First-principles data

The reaction Si-CH3 + CH3OH → Si-OCH3 + CH4 of one molecule with one Si-CH3 bond in amorphous hydrogenated silicon carbonitride (a-SiCN:H) containing 39 at.% hydrogen (Si36N22C28H54 model) (at one representative 1.87 Å Si–C bond, attacked Si coordinated by 1 H and 3 C, leaving C by 3 H and 1 Si at 105°, 113° and 114° to that bond) was studied in r2SCAN on r2SCAN+rVV10 geometries (remark: the same calculation in r2SCAN+rVV10 missed its lab check on reaction energies; the glass is a bond-switching model), where its reaction energy (from the free gas and the empty glass, with the by-product removed to the gas, negative if favourable) equals -1.24 eV.

Within HSE06-D3(BJ)//r2SCAN+rVV10, the reaction O-H* + MoO2Cl2 → O-MoO2Cl* + HCl on amorphous TiO2 surface with an OH density of 4.1 nm⁻² (1.46 nm² of surface per supercell) (remark: not checked against measurements; one patch of a glass that a learned potential made) is found to have a reaction energy (from the separated reactants to the adsorbed products) of -1.30 eV, a reaction energy (from the separated reactants to the separated products) of -0.85 eV and a desorption energy of the gaseous product of 0.45 eV.

the reaction CFC(O)O* → CC(O)O* + F* on Ru(0001) was studied in rev-vdW-DF2 (remark: not checked against measurements), where its reaction energy (each species adsorbed separately) equals -0.96 eV.

The reaction O-H* + Hf(MeCp)2Me(OMe) → O-Hf(MeCp)2Me* + MeOH (Hf(MeCp)2Me(OMe) = methoxo(methyl)bis(methylcyclopentadienyl)hafnium) on amorphous HfO2 surface with an OH density of 6.7 nm⁻² (1.19 nm² of surface per supercell) was studied in HSE06-D3(BJ)//r2SCAN+rVV10 (remark: not checked against measurements; one patch of a glass that a learned potential made), where its reaction energy (from the separated reactants to the adsorbed products) equals -0.99 eV, its reaction energy (from the separated reactants to the separated products) equals -0.33 eV, its reaction energy (from the separated reactants to the separated products, with the surface annealed) equals -0.93 eV and its desorption energy of the gaseous product equals 0.67 eV.

Within RPBE//rev-vdW-DF2, CH2C(ads) → CHC(ads) + H(ads) on NiAl(110) with mixed Al/Ni termination (remark: not checked against measurements) is found to have a reaction energy (each species adsorbed separately) of 0.39 eV.

Within HSE06-D3(BJ)//r2SCAN+rVV10, the reaction O-[C3H9Si]* + Hf(MeCp)2Me(OMe) → O-Hf(MeCp)2(OMe)* + [C3H9Si]Me (Hf(MeCp)2Me(OMe) = methoxo(methyl)bis(methylcyclopentadienyl)hafnium) at a full inhibitor layer of (dimethylamino)trimethylsilane (bound by SiMe3(NMe2) + H* → SiC3H9* + C2H7N; 2.8 per nm²), less one molecule per cell, on amorphous SiO2 surface with an OH density of 4.1 nm⁻² (1.45 nm² of surface per supercell) (remark: not checked against measurements; one patch of a glass that a learned potential made; the separated products may be too high; the slab has a lower form) is found to have a reaction energy (from the separated reactants to the separated products) of -0.33 eV.

the reaction CH3NH* → CH3* + NH* on Mo(110) was studied in r2SCAN+rVV10//rev-vdW-DF2 (remark: not checked against measurements), where its reaction energy (each species adsorbed separately) equals -1.51 eV.

The reaction MoO2Cl2 → MoO2Cl* + Cl* at a full inhibitor layer of (dimethylamino)trimethylsilane (bound by SiMe3(NMe2) → SiC5H14N* + ½ H2; 2.0 per nm²) on clean (0001) facet of Co (1.47 nm² of surface per supercell) was studied in rev-vdW-DF2//r2SCAN+rVV10 (remark: not checked against measurements), where its reaction energy (from the separated reactants to the adsorbed products) equals -2.69 eV.

Within r2SCAN+rVV10, the reaction Zn-O + HF → Zn-F + H-O of one molecule with one Zn-O bond in amorphous InGaZnO4 (mean over 3 typical bonds) (remark: this method missed its lab check on reaction energies; a learned potential made the glass; the search is unsure in glasses with a metal; many such bonds gave no path; at some sites the attacked bond doesn't fully break; at some sites it includes a lasting rearrangement of the glass) is found to have a reaction energy (from the free gas and the empty glass, negative if favourable) of -0.23 eV.

Within RPBE//rev-vdW-DF2, the reaction CH* → C* + H* on Co/Si-terminated CoSi2(110) (remark: not checked against measurements) is found to have a reaction energy (each species adsorbed separately) of 0.96 eV.

Within optB88-vdW//rev-vdW-DF2, the reaction CH3C(N)NC(CH2)CH2* → CH2C(CH2)NC(CH2)N* + H* on Ni-terminated δ-Ni2Si(100) (axes b < a < c) (remark: not checked against measurements) is found to have a reaction energy (each species adsorbed separately) of 0.90 eV.

Within r2SCAN+rVV10//rev-vdW-DF2, TiF(ads) → Ti(ads) + F(ads) on mixed Si/Ti-terminated Ti5Si3(0001) (remark: this method puts whole depositions too far uphill; run without spin, with rev-vdW-DF2's change with spin added; the program warned about an electronic state) is found to have a reaction energy (each species adsorbed separately) of -0.30 eV.

the surface step BH2OC(CF3)(CHC(CF3)(O))* → BHOC(CF3)(CHC(CF3)(O))* + H* on the Rh(211) surface was studied in r2SCAN+rVV10//rev-vdW-DF2 (remark: not checked against measurements; the slab's lower magnetic state isn't used), where its reaction energy (each species adsorbed separately) equals -0.30 eV.

the reaction Ti(cyclo[CCHCHCHCH])(CH3)2(Cp)* → Ti(CH3)2(Cp)* + cyclo[CCHCHCHCH]* on Al-terminated Al3Ti(110) was studied in optB88-vdW//rev-vdW-DF2 (remark: this method puts whole depositions too far uphill), where its reaction energy (each species adsorbed separately) equals 0.14 eV.

Within RPBE//rev-vdW-DF2, the CH2CN* → CH2* + CN* reaction on silicon-terminated IrSi(011) (axes b < a < c) (remark: not checked against measurements) is found to have a reaction energy (each species adsorbed separately) of 0.71 eV.

Within HSE06-D3(BJ)//r2SCAN+rVV10, the reaction [C2H5O]* + Mo(NtBu)2(NMe2)2 → NMe2* + [C2H5O]Mo(NtBu)2(NMe2) (Mo(NtBu)2(NMe2)2 = bis(tert-butylimido)bis(dimethylamido)molybdenum) at a full inhibitor layer of ethanol (bound by EtOH + OH* → C2H5O* + H2O; 5.4 per nm²), less one molecule per cell, on amorphous Al2O3 surface with an OH density of 7.2 nm⁻² (1.11 nm² of surface per supercell) (remark: not checked against measurements; one patch of a glass that a learned potential made; the slab has a lower form) is found to have a reaction energy (from the separated reactants to the separated products) of 0.40 eV.

Within optB88-vdW//rev-vdW-DF2, the reaction Si2H6* → 2 SiH3* on Si-terminated hexagonal MoSi2(10-11) (remark: not checked against measurements) is found to have a reaction energy (each species adsorbed separately) of -1.08 eV.

Ti(NH)Cl(ads) → Ti(NH)(ads) + Cl(ads) on TiN(100) with mixed N/Ti termination was studied in rev-vdW-DF2 (remark: this method puts whole depositions too far uphill), where its reaction energy (each species adsorbed separately) equals 1.45 eV.

the loss of one N atom from adsorbed CH3N to the Ir(111) surface, leaving CH3* and N* was studied in r2SCAN+rVV10//rev-vdW-DF2 (remark: not checked against measurements), where its reaction energy (each species adsorbed separately) equals 0.30 eV.

Within RPBE//rev-vdW-DF2, the elementary step *NO → *N + *O on Ni(111) (remark: not checked against measurements) is found to have a reaction energy (each species adsorbed separately) of -0.76 eV.

Within r2SCAN+rVV10//rev-vdW-DF2, the reaction Co(CO)* → Co* + CO* on Co/Si-terminated CoSi(100) (remark: this method puts whole depositions too far uphill; the energy of spin polarization is rev-vdW-DF2's; the slab's lower magnetic state isn't used) is found to have a reaction energy (each species adsorbed separately) of 0.12 eV.

Within r2SCAN+rVV10, the reaction [C5H7O2]* + Ru(tmm)(CO)3 → [C5H7O2]Ru(tmm)(CO)2* + CO (Ru(tmm)(CO)3 = tricarbonyl(trimethylenemethane)ruthenium) at a full inhibitor layer of acetylacetone (enol) (bound by Hacac + OH* → C5H7O2* + H2O; 2.8 per nm²), less one molecule per cell, on OH-covered Cu2O(100) (5.6 bridging OH per nm²), a model for native Cu oxide (1.43 nm² of surface per supercell) (remark: not checked against measurements) is found to have a reaction energy (from the separated reactants to the adsorbed products) of 0.79 eV.

the reaction SiC* → C* + Si* on Si-terminated PtSi(011) (axes b < a < c) was studied in optB88-vdW//rev-vdW-DF2 (remark: not checked against measurements), where its reaction energy (each species adsorbed separately) equals 0.89 eV.

Within rev-vdW-DF2//r2SCAN+rVV10, the reaction Hf(NMe2)4 → C8H23HfN4* + H* (by C-H scission; Hf(NMe2)4 = tetrakis(dimethylamido)hafnium) on bare Pt(111) (1.07 nm² cell) (remark: not checked against measurements; its electronic state is in doubt) is found to have a reaction energy (from the separated reactants to the adsorbed products) of -3.18 eV.

The reaction SiH(NMe2)3 → Si(NMe2)3* + H* (SiH(NMe2)3 = tris(dimethylamino)silane) at a full inhibitor layer of (dimethylamino)trimethylsilane (bound by SiMe3(NMe2) → SiC5H14N* + ½ H2; 2.0 per nm²), less one molecule per cell, on clean (110) facet of W (1.48 nm² of surface per supercell) was studied in optB88-vdW//r2SCAN+rVV10 (remark: not checked against measurements), where its reaction energy (from the separated reactants to the adsorbed products) equals -2.78 eV.

Within RPBE//rev-vdW-DF2, AlCl2I(ads) → AlClI(ads) + Cl(ads) on Al3Sc(111) with mixed Al/Sc termination (remark: this method puts whole depositions too far uphill) is found to have a reaction energy (each species adsorbed separately) of 0.00 eV.

The etch step *NH2 + *NH → *N + NH3(g) (NH3 forming from NH2 and a neighbouring NH; once the site has reacted with 3 HCl) on clean AlN(10-10) (periodic surface cell, 0.93 nm² in area) was studied in rev-vdW-DF2//r2SCAN+rVV10 (remark: not checked against measurements; other bonds change too; the initial surface may have a lower form), where its reaction energy (to the separated products, at the best site found) equals 3.32 eV.

The etch step (*Ge)SiH3 → *GeH + SiH2(g) (SiH2 leaving; once the site has reacted with 2 H2) on hydrogen-passivated Si0.5Ge0.5(100)-2×1 surface with a single H bonded to every dimer atom (on the Si atom starting with three Si–H bonds (1.48, 1.48, 1.49 Å) and one Si–Ge bond (2.39 Å), rupture of the 1.48 and 2.39 Å bonds, 1.22 nm² per cell) was studied in HSE06-D3(BJ)//r2SCAN+rVV10 with a ωB97M-V cluster correction (remark: r2SCAN+rVV10 missed its lab check on desorption; may include the relief of strain in an etched pit; one random arrangement of the alloy), where its reaction energy (to the separated products) equals 2.74 eV.

Within r2SCAN+rVV10//rev-vdW-DF2, MoO2(NH3)Cl2* → MoO2Cl2* + NH3* on the Mo/N-terminated β-Mo2N(001) surface (remark: this method puts whole depositions too far uphill; the program warned about an electronic state) is found to have a reaction energy (each species adsorbed separately) of -0.11 eV.

the reaction CH4* → CH3* + H* on Al-terminated RuAl(100) precovered with 7.4 CH3 per nm² (1.07 nm² cell) was studied in optB88-vdW//rev-vdW-DF2 (remark: not checked against measurements; the layer rearranges into a higher form than its reference, and a lower one may exist), where its reaction energy (each species adsorbed separately) equals 0.75 eV.

Within r2SCAN+rVV10, the reaction Si-O + HF → Si-F + H-O of one molecule with one Si-O bond in a-Si2N2O (attack on Si bonded to 2 O and 2 N, cleaving one 1.62 Å bond to O that bridges 2 Si at 94°, site chosen for low TS energy) (remark: this method missed its lab check on reaction energies; a learned potential made the glass; other bonds change too; the molecule splits at another bond first; the attacked bond doesn't fully break) is found to have a reaction energy (from the free gas and the empty glass, negative if favourable) of -0.94 eV.

The reaction B-C + HF → B-F + H-C of one molecule with one B-C bond in amorphous SiBCN with 8 at.% H (Si28B24N54C8H10 model) (3 typical bonds, averaged) was studied in rev-vdW-DF2 on r2SCAN+rVV10 geometries (remark: the same calculation in r2SCAN+rVV10 missed its lab check on reaction energies; the glass is a bond-switching model; this glass's gap and easiest reactions may be those of defects; many such bonds gave no path), where its reaction energy (from the free gas and the empty glass, negative if favourable) equals -0.52 eV.